Calculated properties

## Zr-doped zinc-blende GaN (6.25% of cation sites) with 2.08% compensating cation vacancies, fully relaxed, single Ga₄₄Zr₃N₄₈ SQS
HSE06 on r2SCAN+rVV10 geometries results
remark: not checked against measurements
ΔE_VBM with respect to the wurtzite phase (aligned at anion sites): -0.28 eV
CBM relative to wurtzite CBM (aligned at the anions): -0.17 eV